r2SCAN run on manganous iodide, nanosheet finished: CBM depth below vacuum = 3.8 eV
r2SCAN run on GeBi₂S₂Te₂, nanosheet (remark: doubtful) finished: CBM depth below vacuum = 4.7 eV
HSE06@PBE run on WMoS4, sheet, +1.5% biaxial strain in its plane finished: CBM depth below vacuum = 4.0 eV
PBE run on MnCdCl₄, nanosheet, -2% uniaxial strain in its plane, at right angles to a shortest lattice vector finished: CBM depth below vacuum = 4.2 eV